{"compound": "Hf5BN4", "space_group": "R-3m", "method": "DFT-r2SCAN", "enthalpy of formation [eV per atom]": -1.65}
{"compound": "In3Te2", "space_group": "R-3m", "method": "DFT-r2SCAN", "photon-energy span of the hyperbolic band [eV]": 0.16, "CIELAB chroma C*ab": 3, "lightness L*": 83, "a* (redness/greenness)": -3, "b* color value (+ yellow, − blue)": 2, "minimum plasma energy over polarizations [eV]": 3.57}
{"compound": "Pt5Ge", "space_group": "C2/m", "method": "isotropic Eliashberg theory in PBEsol", "isotropic Eliashberg Tc [K]": 0.0}
{"compound": "Li3CuS2", "space_group": "Ibam", "system": "(121) surface", "method": "r2SCAN+rVV10", "E_surf [J m-2]": 0.52}
{"compound": "orthorhombic palladium monogermanide", "method": "DFT-r2SCAN", "e-ph-limited resistivity at room temperature, minimised over current direction [μΩ·cm]": 13.63}
{"compound": "Li2TiTeO6", "space_group": "Pnn2", "system": "(100) surface", "method": "DFT-r2SCAN", "E_surf [J m-2]": 1.03}
{"compound": "(H3O)2TiF6", "space_group": "P41212", "method": "HSE06 with spin-orbit coupling", "difference between the minimum direct gap and the fundamental gap (HSE06+SOC) [eV]": 0.02}
{"compound": "Sr(IO3)2·H2O", "space_group": "P2_1/c", "system": "gap: own, wavelength: 589, thickness: 500", "method": "r2SCAN with independent particles and r2SCAN0's gap, at long wavelengths", "static refractive index in the independent-particle approximation": 1.754, "independent-particle birefringence Δn in the long-wavelength limit": 0.065}
{"compound": "SrRhP", "space_group": "P2_13", "method": "G0W0@r2SCAN", "inelastic lifetime τ of 2 eV electrons in the G0W0 approximation [fs]": 8.4, "G0W0 electron inelastic mean free path at 2 eV [nm]": 2.1, "G0W0 electron inelastic mean free path at 5 eV [nm]": 0.7, "G0W0 quasiparticle lifetime of holes 2 eV below the Fermi level [fs]": 6.3, "hole λ_inel (2 eV, G₀W₀) [nm]": 0.6}
{"compound": "chalcopyrite ZnGeP2", "space_group": "I-42d", "method": "PBEsol, with HSE06's band energies", "relative contribution of acoustic modes to the resistivity of holes, to the nearest 5% [%]": 15, "hole momentum relaxation time [fs]": 120, "mobility of holes in the c direction for tetragonal, trigonal or hexagonal symmetry [cm²/Vs]": 580, "μh (best axis, full matrix elements) [cm²/Vs]": 580, "magnitude of the thermoelectric power α for hole doping of 10¹⁸ cm⁻³ within that model [μV/K]": 360, "HSE06 valence-band density-of-states mass [m_0]": 0.46}
{"compound": "ScNi2In2", "space_group": "P-3m1", "method": "r2SCAN+rVV10", "mean atomic volume [A^3/atom]": 17.3}
{"compound": "B1 lanthanum antimonide(100)", "method": "DFT-r2SCAN", "E_surf [J m-2]": 0.54}